Crystal, Case, Functional, Remark, Result
SiHF₃* → SiF₃* + H* on Rh(100), -, harmonic transition-state theory on rev-vdW-DF2, this method missed its lab check on barriers; it probably has a faster way to split; no saddle was found on the path, "log10 of the forward rate constant in s⁻¹ (200 °C) 12.4; log10 of the forward rate constant in s⁻¹ (300 °C) 12.6; log10 of the forward rate constant in s⁻¹ (400 °C) 12.7; log10 of the backward rate constant in s⁻¹ (300 °C, per site at unit coverages) 0.6; log10 of the reaction probability per collision from the gas (300 °C) -1.0"
reaction Ru(dmpd)2* → Ru(dmpd)* + dmpd* on Ru(0001) precovered with 7.5 NH per nm², "1.59 nm² cell, dmpd: 2,4-dimethylpentadienyl", harmonic transition-state theory on r2SCAN+rVV10//rev-vdW-DF2, "the same calculation in rev-vdW-DF2 missed its lab check on clean surfaces' barriers; the layer has a lower arrangement that the search missed; the saddle has no imaginary mode on a rigid slab; the saddle is mainly another motion than the bond's breaking; may be too fast, as any rise to the separated fragments isn't counted", "log10 of the forward rate constant in s⁻¹ (200 °C) -3.6; log10 of the forward rate constant in s⁻¹ (300 °C) -0.8; log10 of the forward rate constant in s⁻¹ (400 °C) 1.1; log10 of the reaction probability per collision from the gas (300 °C, if the layer doesn't block it) -13.6"
Ir(CH₂CHCH₂)₃* → Ir(CH₂CHCH₂)₂(CH₂CHCH)* + H* on Ir(100), -, harmonic transition-state theory on r2SCAN+rVV10//rev-vdW-DF2, the same calculation in rev-vdW-DF2 missed its lab check on barriers, "log10 of the forward rate constant in s⁻¹ (200 °C) 9.2; log10 of the forward rate constant in s⁻¹ (300 °C) 10.0; log10 of the forward rate constant in s⁻¹ (400 °C) 10.5; log10 of the backward rate constant in s⁻¹ (300 °C, per site at unit coverages) -26.9; log10 of the reaction probability per collision from the gas (300 °C) 0.0"
the reaction H2O* → OH* + H* on Mo(110) precovered with 1.1 PhMe per nm², 1.75 nm² cell, harmonic transition-state theory on RPBE//rev-vdW-DF2, -, "log10 of the forward rate constant in s⁻¹ (200 °C) 7.7; log10 of the forward rate constant in s⁻¹ (300 °C) 8.5; log10 of the forward rate constant in s⁻¹ (400 °C) 9.0; log10 of the backward rate constant in s⁻¹ (300 °C, per site at unit coverages) -1.4"